{"compound": "YbMn2Sb2", "space_group": "#164", "method": "r²SCAN+rVV10", "plasma frequency [eV]": 0.47, "rms Fermi velocity [×10⁵ m/s]": 1.43, "resistivity times mean free path [×10⁻¹⁶ Ω m²]": 345, "lowest plasma frequency [eV]": 0.37, "highest plasma frequency [eV]": 0.51, "resistivity times mean free path along best axis [×10⁻¹⁶ Ω m²]": 300}
{"compound": "Rb3Sr2UTe6", "space_group": "#12", "method": "r²SCAN+rVV10 shifted to the HSE06 gap", "refractive index at long wavelengths": 2.44, "electronic permittivity": 5.94, "refractive index at 589 nm": 2.41, "birefringence at long wavelengths": 0.121, "birefringence at 589 nm": 0.320, "onset of direct absorption at 1 per μm [eV]": 1.59}
{"compound": "K3Ag2MgF9", "space_group": "P4/mmm", "method": "r2SCAN", "interband ε2 (0.5 eV)": 12, "interband ε2 (0.75 eV)": 7.7, "interband ε2 (1 eV)": 4.0, "interband ε2 (1.25 eV)": 2.1, "interband ε2 (1.5 eV)": 2.1, "interband ε2 (2 eV)": 0.45}
{"compound": "Na3Cr3VO8", "space_group": "C2", "method": "r²SCAN+U shifted to the HSE06 gap", "refractive index at long wavelengths": 1.98, "electronic permittivity": 3.93, "refractive index at 589 nm": 2.04, "birefringence at long wavelengths": 0.215, "birefringence at 589 nm": 0.243, "Abbe number": 24}
{"compound": "indium(III) antimonide (InSb)", "space_group": "#136", "measured": "InSb (sphalerite, F-43m): band gap = 0.17 eV (300 K, direct), band gap = 0.18 eV (at Γ)", "method": "HSE06", "computed least direct gap [eV]": 0.41, "computed band gap with spin-orbit coupling [eV]": 0.16, "computed least direct gap with spin-orbit coupling [eV]": 0.16}
{"compound": "Ta4ZnSi", "space_group": "P4/mcc", "method": "r2SCAN", "shear modulus [GPa]": 130, "Young's modulus [GPa]": 325, "Poisson ratio": 0.25, "density [g/cm³]": 13.9, "hydrostatic bulk modulus [GPa]": 213, "universal anisotropy index": 0.13}
{"compound": "RbYPuCl6", "space_group": "#163", "method": "r²SCAN+U", "other spins edge below the valence band top [eV]": 4.91, "other spins edge above the conduction band bottom [eV]": 0.13}
{"compound": "Gd2MgCrO6", "space_group": "P-1", "method": "r²SCAN+U", "electron mass (along a) [m_e]": 1.4, "electron mass (at 12° from the normal to the ab plane) [m_e]": 6.0, "electron mass (at 24° from [01−1]) [m_e]": 40}